First-principles data

Formula & Symmetry & Theory & Remark & Energy of mixing ΔE_mix (reference states: MgHg4S4Te and MgHg4Se4Te, both in space group I-4m2) [meV per atom] \\
\hline
monoclinic Hg8Mg2S7SeTe2 & C2 & PBE0 & doubtful: it includes the strain energy of another functional's geometry & -4.422 \\